Simulation summary

Calculations on Cu4 Pt3 Zn1 (Immm) with the bands' velocities (r²SCAN, with PBEsol's spin-orbit correction) yield a r²SCAN intraband plasma frequency with spin-orbit coupling correction, if any of 4.49 eV.

Calculations on S2 Sc3 Te2 (R-3m) (spin-orbit: if heavy) with the bands' velocities (r²SCAN, with PBEsol's spin-orbit correction) yield a r²SCAN intraband plasma frequency with spin-orbit coupling correction, if any of 2.48 eV.

Calculations on Ta2Nb2C3 (R-3m) (spin-orbit: if heavy) with the bands' velocities (r²SCAN, with PBEsol's spin-orbit correction) yield a r²SCAN intraband plasma frequency with spin-orbit coupling correction, if any of 3.59 eV.

With the bands' velocities (r²SCAN, with PBEsol's spin-orbit correction), we obtain for TlSn2Se3 (P-3m1) (spin-orbit: if heavy) a r²SCAN intraband plasma frequency with spin-orbit coupling correction, if any of 3.53 eV.

With the bands' velocities (r²SCAN, with PBEsol's spin-orbit correction), we obtain for ScHfRh2 (Fm-3m) a r²SCAN intraband plasma frequency with spin-orbit coupling correction, if any of 5.76 eV.